First-principles data

## Nb2Ru3Pt3 [Pmmm, No. 47]
DFT-r2SCAN results
mean interband ε2 from 800 to 2500 nm: 38

## Ca3In4Ge2 [P-62m, No. 189]
DFT-r2SCAN results
mean interband ε2 from 800 to 2500 nm: 27

## ZrTaP [Pnma]
DFT-r2SCAN results
mean interband ε2 from 800 to 2500 nm: 37

## BaRh2GaSn [I4mm, No. 107]
DFT-r2SCAN results
mean interband ε2 from 800 to 2500 nm: 24